Simulation summary

interstitial H in amorphous In-Ga-Zn oxide (In:Ga:Zn = 1:3:6), charge -1, with H bonded to Zn at 1.57 Å, Zn at 1.88 Å, and 2.35 Å from the nearest O by r2SCAN meta-GGA (remark: a learned potential made the glass; this method's wavenumbers just missed their lab check) → maximum harmonic vibrational wavenumber of H 1796 1/cm, q_Bader(H) -0.41 e
non-crystalline In–Ga–Zn oxide with [In]:[Ga]:[Zn] = 5:1:6, O atom (bonded to 1 In, 1 Ga and 2 Zn; 2.42 Å from the defect) at an O vacancy (charge +2; the missing O was bonded to 2 In and 2 Zn; nearest metals Zn at 2.3 Å, In at 2.4 Å, Zn at 2.5 Å, In at 2.6 Å and Zn at 3.0 Å) by HSE06 on r2SCAN geometries (remark: such values missed their lab check; a learned potential made the glass; the sign means little, as η is near 1) → ¹⁷O quadrupolar coupling constant C_Q -2.64 MHz